| formula | case | theory | Bader charge of Al (ground state) [e] | change in the Bader charge of Al (from the perfect crystal) [e] |
|---|---|---|---|---|
| sapphire (Al2O3) | nearest-neighbor O_{i}–Ga_{Al} pair, charge 0, atom: Al with 7 O at 1.84 to 2.28 Å, 1.8 Å from the defect | r²SCAN | 2.53 | 0.01 |